| Crystal | System | Method | Remark | IR band intensity per simulation cell (electric field along the surface normal) [km/mol] |
|---|---|---|---|---|
| hydroxylated (-111) surface of monoclinic HfO2 with 2.3 terminal OH/nm² and 2.3 bridging OH/nm² | band of the bend of OH bonded to Hf (one mode per cell) at the reacting site before the step O-H* + Si2Cl6 → O-Si(SiCl3)Cl2* + HCl (SiCl3 = trichlorosilyl), cell area 1.3 nm² | rev-vdW-DF2 | not checked against measurements | 21 |
| hydroxylated α-cristobalite SiO2(101) (single silanols, 4.9 OH/nm²) | band of the C-C stretch of CH3 bonded to C (the lower in wavenumber of 2 such; one mode per cell) at the reacting site after the step O-HfCl3* + iPrOH → O-HfCl2(OiPr)* + HCl (earlier: HfCl4 binds at O-H and loses Cl as HCl), cell area 1.6 nm² | rev-vdW-DF2 | not checked against measurements; the product may have lower forms | 0.6 |